Simulation summary

## Si: the Si(001) surface with 1 C, 1 O and 1 H added, structure 6879d3
PBEsol results
energy from the start: -0.42 eV

## SiC: 4H-SiC with 3 Cl and 1 Si added, in charge state +2, structure d86e7b
r²SCAN results
energy from the start: 0.36 eV

## HfO2: monoclinic HfO2 with 2 Al added, and 2 Hf and 1 O removed, structure 0baa41
r²SCAN results
energy from the start: -0.78 eV

## ZrO2: monoclinic ZrO2 with 1 Nb added, and 1 O and 1 Zr removed, in charge state +1, structure 13daff
PBEsol results
energy from the start: -0.29 eV

## MgO: MgO with 3 N added, in charge state +1, structure 0f1e45
PBEsol results
energy from the start: 3.01 eV

## SiO2: α-quartz with 1 C and 3 N added, and 2 O removed, structure a0afcb
PBEsol results
energy from the start: -0.34 eV

## GaN: GaN with 1 Mg and 1 Zn added, and 2 Ga and 1 N removed, structure ab81bb
PBEsol results
energy from the start: -0.61 eV

## TiN: the TiN(001) surface with 1 Cl, 1 O and 1 Ti added, structure e62dea
PBEsol results
energy from the start: 1.14 eV

## Al2O3: the α-Al2O3(0001) surface with 2 Cl and 2 H added, structure 0ad92d
PBEsol results
energy from the start: -1.59 eV

## BN: monolayer hexagonal BN with 3 Si added, structure 2e857d
PBEsol results
energy from the start: -6.68 eV

## MoS2: monolayer MoS2 with 1 C and 1 H added, and 3 S removed, structure 4b0245
r²SCAN results
energy from the start: -0.11 eV

## Cu: the Cu(111) surface with 1 Cl, 2 Cu and 1 S added, structure 3a6598
PBEsol results
energy from the start: 0.26 eV